Calculated properties

| Formula | Case | Method | Remark | ¹¹⁵In quadrupolar coupling constant C_Q [MHz] |
|---|---|---|---|---|
| amorphous indium gallium zinc oxide with an atomic ratio of In:Ga:Zn = 1:1:4 | In atom (bonded to 5 O; 3.24 Å from the defect) at an O vacancy holding two H (charge +2; as one H on metal and a hydroxyl; the missing O was bonded to 2 Ga and 1 Zn; nearest metals Ga at 1.8 Å, Zn at 1.9 Å, Ga at 2.0 Å, Ga at 3.2 Å and Ga at 3.4 Å) | HSE06 on r2SCAN geometries | such values missed their lab check, which had only other elements; a learned potential made the glass | -111 |